First-principles data

According to PBE+D3(BJ), a two-dimensional structure of GaInO2 in R3m, no. 160 (1 layer) has a cleavage energy of 0.4 J/m2. According to r2SCAN+D3(BJ), a two-dimensional structure of α-O2Pt in P-3m1, no. 164 (1 layer) has a cleavage energy of 0.5 J/m2. According to LDA, a two-dimensional structure of SSeSn in C2/m, no. 12 (1 layer) has a cleavage energy of 0.2 J/m2. At the rev-vdW-DF2 level, a sheet of Ge2SeS in Pmc21 (1 layer) shows a cleavage energy of 0.5 J/m2. At the rev-vdW-DF2 level, a two-dimensional structure of 2H-MoTe2 in P63/mmc, no. 194 (1 layer) shows a cleavage energy of 0.3 J/m2. At the PBE+D3(BJ) level, a two-dimensional structure of 3R-MoSSe (2 layers) shows a cleavage energy of 0.6 J/m2. At the PBE+D3(BJ) level, a two-dimensional structure of hexagonal GaTe in P63/mmc, no. 194 (1 layer) shows a cleavage energy of 0.3 J/m2. At the PBE+D4 level, a two-dimensional structure of AsBi2SbSeTe5 in Pm, no. 6 (2 layers) shows a cleavage energy of 0.5 J/m2. At the LDA level, a two-dimensional structure of S6Sn2Zr in C2/m, no. 12 (2 layers) shows a cleavage energy of 0.2 J/m2. At the optB88-vdW level, a sheet of ZrNCl in R-3m (1 layer) shows a cleavage energy of 0.3 J/m2. According to rev-vdW-DF2, a two-dimensional structure of orthorhombic FTl in Pbcm, no. 57 (1 layer) has a cleavage energy of 0.2 J/m2. According to rev-vdW-DF2, a two-dimensional structure of BP in P-6m2, no. 187 (3 layers) has a cleavage energy of 0.4 J/m2. According to PBE+D3(BJ), a sheet of ZrTiN2I2 in Pmm2 (2 layers) has a cleavage energy of 0.3 J/m2. According to PBE+D3(BJ), a two-dimensional structure of PtS2 in P-3m1, no. 164 (1 layer) has a cleavage energy of 0.6 J/m2. According to PBE+D3(BJ), a two-dimensional structure of SSb2Te2 in R3m, no. 160 (2 layers) has a cleavage energy of 0.5 J/m2. At the MACE-MPA-0+D3(BJ) (machine-learned potential) level, a two-dimensional structure of Br2LuO2Sc in P4mm, no. 99 (2 layers) shows a cleavage energy of 0.4 J/m2. At the r2SCAN+D3(BJ) level, a two-dimensional structure of AgBiP2Se6 in R-3, no. 148 (1 layer) shows a cleavage energy of 0.3 J/m2. At the PBE+D3(BJ) level, a two-dimensional structure of Bi2MnTe4 in R-3m, no. 166 (1 layer) shows a cleavage energy of 0.4 J/m2. According to PBE+D3(BJ), a sheet of SnCuO2 in P4mm (2 layers) (remark: doubtful) has a cleavage energy of 0.4 J/m2. According to LDA, a two-dimensional structure of 1T-S2V (2 layers) has a cleavage energy of 0.3 J/m2. According to non-SCC DFTB+LJ (tight binding), a two-dimensional structure of rhombohedral graphite (C) in R-3m, no. 166 (1 layer) (remark: doubtful: it includes the strain energy of another functional's geometry) has a cleavage energy of 0.5 J/m2. According to PBE+D3(BJ), a two-dimensional structure of As2Se3 in C2/m, no. 12 (1 layer) has a cleavage energy of 0.5 J/m2. At the PBE+D3(BJ) level, a two-dimensional structure of F4Sn in I4/mmm, no. 139 (4 layers) shows a cleavage energy of 0.3 J/m2. According to SevenNet-l3i5+D3(BJ) (machine-learned potential), a two-dimensional structure of Bi2Sb2SeTe5 in Pm, no. 6 (2 layers) has a cleavage energy of 0.4 J/m2.